Computed values

[DFT-r2SCAN] FeRhIr4 in Pmmm: average Fe Bader charge = 0.75 e, average Rh Bader charge = 0.08 e, average Ir Bader charge = -0.21 e
[DFT-r2SCAN] Ti3NbS6 in R-3: average Ti Bader charge = 1.71 e, average Nb Bader charge = 1.60 e, average S Bader charge = -1.12 e
[DFT-r2SCAN] Na6Be8O11 in P-1: average Na Bader charge = 0.88 e, average Be Bader charge = 1.74 e, average O Bader charge = -1.75 e
[r²SCAN+rVV10] LiBaPuTe3 in Cmcm: average Li Bader charge = 0.87 e, average Ba Bader charge = 1.43 e, average Pu Bader charge = 1.59 e, average Te Bader charge = -1.30 e